Calculated properties

At the r²SCAN on r²SCAN+rVV10 geometries level, a freestanding (111)-oriented HfO2 thin film 5 cation layers thick, cut from the ferroelectric orthorhombic Pca2_1 phase (polarization axis c, -1.5% applied biaxial strain, adsorbate-free) (remark: not checked against measurements) shows an excess energy of the equally strained parent bulk over the zero-strain bulk monoclinic polymorph (P21/c) of 88.7 meV per cation and an E_vac at the face with positive polarisation charge referenced to E_vac at the face with negative polarisation charge of -2.46 eV.
At the r²SCAN on r²SCAN+rVV10 geometries level, a free-standing (011) film of 8 cation layers cut from polar orthorhombic (Pca21) ZrO2 (polar axis c, at -3% biaxial strain, with 1 × (OH⁻ added on the positive face and H⁺ added on the negative face) per 36 Å² cell) (remark: not checked against measurements) shows an excess energy of the equally strained parent bulk over the zero-strain bulk monoclinic polymorph (P21/c) of 132.6 meV per cation.
According to PBEsol on r²SCAN+rVV10 geometries, a freestanding (001)-oriented Hf0.5Zr0.5O2 thin film 6 cation layers thick, cut from the ferroelectric orthorhombic Pca2_1 phase (polar axis c, Hf and Zr in alternate planes, at -1.5% biaxial strain, bare, faces named by its polarization as cut) (remark: not checked against measurements) has an excess energy of the equally strained parent bulk over the zero-strain bulk monoclinic polymorph (P21/c) of 74.9 meV per cation.